{"compound": "Hf(NEt2)4 adsorbed on amorphous HfO2 with 6.7 OH per nm²", "system": "coverage 0.42 per nm², reacted: HfC16H41N4 (with H from the surface, on O)", "method": "RPBE-D3//r2SCAN+rVV10", "remark": "not checked against measurements; one small patch, and a learned potential made the glass; other products may be lower", "reactive adsorption energy from the gas (negative if exothermic) [eV]": -1.96}
{"compound": "acetylacetone (enol) adsorbed on bare β-Si3N4(0001)", "system": "coverage 0.67 per nm², reacted: split into C5H7O2 (on N and Si) and H (on N), 1 O-H bond opened", "method": "r2SCAN+rVV10", "remark": "not checked against measurements; the surface is metastable, as it has a lower form; other products may be lower", "reactive adsorption energy from the gas (negative if exothermic) [eV]": -7.42}
{"compound": "AlHMe2 adsorbed on TiN(111), with a full layer of NH in the places of the next N", "system": "coverage 1.08 per nm², reacted: split into AlC2H6 (on N) and H (on N), 1 Al-H bond opened", "method": "rev-vdW-DF2", "remark": "not checked against measurements; an idealized termination; counts from the monomer, though the vapour can be largely dimers; other products may be lower", "reactive adsorption energy from the gas (negative if exothermic) [eV]": -1.38}
{"compound": "H₂S on the unpassivated (101̄0) face of wurtzite ZnO", "system": "coverage 0.75 per nm², reacted: split into SH (on Zn) and H (on O), 1 S-H bond opened", "method": "rev-vdW-DF2//r2SCAN+rVV10", "remark": "not checked against measurements", "reactive adsorption energy from the gas (negative if exothermic) [eV]": -1.81}
{"compound": "H₂O₂ on Mo(110) precovered with 0.5 ML O in threefold hollow sites, (2×1) cell", "system": "coverage 0.89 per nm², reacted: split into 2 × OH (on Mo), 1 O-O bond opened", "method": "r2SCAN+rVV10", "remark": "not checked against measurements; other products may be lower", "reactive adsorption energy from the gas (negative if exothermic) [eV]": -6.39}
{"compound": "HexSH adsorbed on bare RuO2(110)", "system": "coverage 0.85 per nm², reacted: split into C6H13S (on Ru) and H (on O), 1 S-H bond opened", "method": "vdW-DF2", "remark": "the same calculation in r2SCAN+rVV10 missed its lab check; other products may be lower", "reactive adsorption energy from the gas (negative if exothermic) [eV]": -2.39}
{"compound": "F2 adsorbed on θ-TaN(0001), with a full layer of NH in the places of the next N", "system": "coverage 1.12 per nm², reacted: split into 2 × F (on Ta), 1 F-F bond opened", "method": "r2SCAN+rVV10", "remark": "not checked against measurements; an idealized termination", "reactive adsorption energy from the gas (negative if exothermic) [eV]": -7.49}
{"compound": "GaCl₃ on the bare copper (111) surface", "system": "coverage 1.14 per nm², reacted: split into GaCl (on Cu) and 2 × Cl (on Cu), 2 Ga-Cl bonds opened", "method": "r2SCAN+rVV10", "remark": "this method missed its lab check; counts from the monomer, though the vapour can be largely dimers", "reactive adsorption energy from the gas (negative if exothermic) [eV]": -2.60}
{"compound": "Si₂H₆ adsorbed on a clean amorphous InGaZnO₄ surface", "system": "coverage 0.86 per nm², reacted: split into SiOH3 (with O from the surface, unbound) and SiH3 (on O), 1 Si-Si bond opened", "method": "ωB97M-V//r2SCAN+rVV10", "remark": "not checked against measurements; one small patch, and a learned potential made the glass; other products may be lower", "reactive adsorption energy from the gas (negative if exothermic) [eV]": -2.66}
{"compound": "3-hexyne adsorbed on α-cristobalite SiO2(101) with 2.4 OSiMe3 and 2.4 OH per nm²", "system": "coverage 0.61 per nm², reacted: C7H13 (with CH3 from the surface, on Si)", "method": "RPBE-D3//r2SCAN+rVV10", "remark": "not checked against measurements; one of several forms of this termination; other products may be lower", "reactive adsorption energy from the gas (negative if exothermic) [eV]": -1.43}
{"compound": "HF adsorbed on bare Si(111), with adatoms and rest atoms (2×2)", "system": "coverage 0.65 per nm², reacted: split into F (on Si) and H (on Si), 1 F-H bond opened", "method": "ωB97M-V//r2SCAN+rVV10", "remark": "the same calculation in r2SCAN+rVV10 missed its lab check; other products may be lower", "reactive adsorption energy from the gas (negative if exothermic) [eV]": -2.85}
{"compound": "CF₂ adsorbed on Ir(111)-(2×2)-O with 0.25 ML O in fcc hollows", "system": "coverage 0.98 per nm², reacted: split into CF (on Ir and O) and F (on Ir), 1 C-F bond opened", "method": "vdW-DF2", "remark": "not checked against measurements; other products may be lower", "reactive adsorption energy from the gas (negative if exothermic) [eV]": -2.88}
{"compound": "butanal adsorbed on Ru(0001), with a full layer of H in fcc hollows", "system": "coverage 0.99 per nm², reacted: C4H9O (with H from the surface, on Ru)", "method": "rev-vdW-DF2", "remark": "not checked against measurements; other products may be lower", "reactive adsorption energy from the gas (negative if exothermic) [eV]": -0.99}
{"compound": "SiH2(NMe2)2 adsorbed on bare RuAl(110)", "system": "coverage 1.00 per nm², reacted: split into SiC4H12N2 (on Al and Ru) and 2 × H (on Ru), 2 Si-H bonds opened", "method": "r2SCAN+rVV10", "remark": "this method missed its lab check; other products may be lower", "reactive adsorption energy from the gas (negative if exothermic) [eV]": -4.06}
{"compound": "H2O2 adsorbed on Si0.5Ge0.5(100)-(2×1), with one H on each dimer atom", "system": "coverage 0.82 per nm², reacted: split into 2 × OH (on Si), 1 O-O bond opened", "method": "ωB97M-V//r2SCAN+rVV10", "remark": "not checked against measurements; one random arrangement of the alloy; other products may be lower", "reactive adsorption energy from the gas (negative if exothermic) [eV]": -5.42}
{"compound": "SiH₂Cl₂ adsorbate on the (010) face of fluorinated β-Ga₂O₃, 2.9 terminal F/nm² and 8.7 bridging F/nm²", "system": "coverage 0.73 per nm², reacted: split into SiH2FCl (with F from the surface, unbound) and Cl (on Ga), 1 Si-Cl bond opened", "method": "RPBE-D3//r2SCAN+rVV10", "remark": "not checked against measurements; the surface is metastable, as it has a lower form; other products may be lower", "reactive adsorption energy from the gas (negative if exothermic) [eV]": -0.74}
{"compound": "SiH(NMe2)3 adsorbed on bare anatase TiO2(101)", "system": "coverage 0.86 per nm², reacted: its Si on 1 O, rearranged, and in the adsorbate 1 Si-H bond opened and 1 N-H bond formed", "method": "r2SCAN+rVV10", "remark": "not checked against measurements; electrons probably enter the slab's conduction band, so it's sensitive to the cell and method; other products may be lower", "reactive adsorption energy from the gas (negative if exothermic) [eV]": -1.94}
{"compound": "AlMe3 adsorbed on GaN(0001), with three Cl for every four top Ga atoms", "system": "coverage 0.95 per nm², reacted: split into AlC2H6Cl (with Cl from the surface, unbound) and CH3 (on Ga), 1 Al-C bond opened", "method": "RPBE-D3//r2SCAN+rVV10", "remark": "not checked against measurements; the slab has an unscreened polarization field; counts from the monomer, though the vapour can be largely dimers; other products may be lower", "reactive adsorption energy from the gas (negative if exothermic) [eV]": -1.04}
{"compound": "HCOOH on the bare rhodium (111) surface", "system": "coverage 1.01 per nm², reacted: split into CHO2 (on Rh) and H (on Rh), 1 C-H bond opened", "method": "vdW-DF2", "remark": "the same calculation in r2SCAN+rVV10 missed its lab check; other products may be lower", "reactive adsorption energy from the gas (negative if exothermic) [eV]": -0.51}
{"compound": "HBr adsorbed on hydroxylated bixbyite In₂O₃(111) with 3.4 × 10¹⁴ bridging OH per cm²", "system": "coverage 0.56 per nm², reacted: split into Br (on In) and H (on O), 1 Br-H bond opened", "method": "ωB97M-V//r2SCAN+rVV10", "remark": "not checked against measurements; other products may be lower", "reactive adsorption energy from the gas (negative if exothermic) [eV]": -2.21}
{"compound": "GaCl₃ on the bare tungsten (110) surface", "system": "coverage 0.88 per nm², reacted: split into GaCl (on W) and 2 × Cl (on W), 2 Ga-Cl bonds opened", "method": "vdW-DF2", "remark": "the same calculation in r2SCAN+rVV10 missed its lab check; counts from the monomer, though the vapour can be largely dimers; other products may be lower", "reactive adsorption energy from the gas (negative if exothermic) [eV]": -3.43}
{"compound": "HfCl₄ adsorbed on a clean amorphous Al₂O₃ surface", "system": "coverage 0.90 per nm², reacted: split into HfCl3 (on Al and O) and Cl (on Al), 1 Hf-Cl bond opened", "method": "HSE06-D3//r2SCAN+rVV10", "remark": "not checked against measurements; one small patch, and a learned potential made the glass; other products may be lower", "reactive adsorption energy from the gas (negative if exothermic) [eV]": -3.43}
{"compound": "NF₃ on clean NiAl(110)", "system": "coverage 1.08 per nm², reacted: split into N (on Al and Ni) and 3 × F (on Al), 3 F-N bonds opened", "method": "vdW-DF2", "remark": "the same calculation in r2SCAN+rVV10 missed its lab check; other products may be lower", "reactive adsorption energy from the gas (negative if exothermic) [eV]": -11.23}
{"compound": "SOCl₂ on an initially clean (111) surface of CoSi₂, topmost layers Si-Co-Si", "system": "coverage 0.91 per nm², reacted: split into SO (on Co and Si) and 2 × Cl (on Co and Si), 2 S-Cl bonds opened", "method": "vdW-DF2", "remark": "not checked against measurements; other products may be lower", "reactive adsorption energy from the gas (negative if exothermic) [eV]": -3.84}